When an arsenic atom occupying a zirconium lattice site (As_Zr) in monoclinic ZrO2 (charge 0, spin 1/2, about C1 symmetry, nucleus: O with 1 As at 1.79 Å and 2 Zr at 2.14 to 2.16 Å, 1.79 Å from the atom with the most spin) is calculated with HSE06 hybrid DFT (remark: this charge is never the stable one), the ¹⁷O A-tensor eigenvalue of smallest magnitude is 6.00 MHz, the ¹⁷O HFC principal value A_ii (second largest in magnitude) is 6.52 MHz, the ¹⁷O HFC principal value A_ii (greatest in magnitude) is -14.8 MHz and the A_iso^core(¹⁷O) is 5.27 MHz.
When Si-H bond cleavage in Si(SiH3)(OH)2-H (Si cluster model) by aqueous HF (3 further explicit waters, etchant at 1 mol/L, associative path) is calculated with DLPNO-CCSD(T)/CBS//B3LYP-D4 plus ωB97M-V/SMD solvation (remark: this method missed its lab check; the change with temperature is unreliable), the decadic logarithm of the Eyring–Polanyi rate per bond in s⁻¹ at 80 °C with etchant at 1 mol dm⁻³ is 0.7.
We ran LAK on r2SCAN geometries on an O atom (bonded to 2 In and 1 Ga at 1.84 to 2.24 Å) in amorphous indium gallium oxide with an atomic In:Ga ratio of 1:1 (defect-free, quenched sample 1) (remark: such values missed their lab check; a learned potential made the glass) and found that its ¹⁷O quadrupole coupling C_Q (eQV_zz/h) is 5.31 MHz.
We ran r2SCAN meta-GGA on a bromine interstitial (Br_i) in Rh in Fm-3m (most stable site, Br next to 6 Rh, Br taken from Br2 gas) (remark: not checked against measurements; the small cell strains the interstitial, raising its energy) and found that its solution energy without ZPE correction is 7.04 eV and its ZPE-corrected solution energy is 7.08 eV.
When the HCHO_ads → HCO_ads + H_ads step on the Ru/Si-terminated surface of CsCl-type RuSi(110) is calculated with RPBE//rev-vdW-DF2 (remark: not checked against measurements), the ΔE_rxn (species adsorbed separately) is 0.20 eV.
We ran HSE06-D3//r2SCAN+rVV10 on AlMe3 adsorbed on a free monolayer of WSe2 (coverage 0.66 per nm², intact) (remark: not checked against measurements; counts from the monomer, though the vapour can be largely dimers) and found that its E_ad (negative values indicate attraction to the surface) is -0.83 eV.
When the gas-phase dissociative electron attachment e⁻ + nBuNH2 → CH3CH2CH2CH2NH + H⁻ (parent molecule: butylamine) is calculated with PBE0-D3(BJ)//ωB97X-D3(BJ) (remark: not checked against measurements), the 0 K thermochemical threshold energy is 3.46 eV.
When H at the coincidence interface of Ru(0001) with two sheets of graphene (one solute atom per 0.82 nm², matched at 13:16 surface cells, rotated by 13.9°, graphene strained by -1% and -1%) is calculated with RPBE+D4 (remark: the same calculation in r2SCAN missed its lab check; an idealized interface, with no sites tried inside the graphene), the Rice-Wang change in work of separation per solute atom, solute on the Ru fracture surface (negative if embrittling) is -0.40 eV.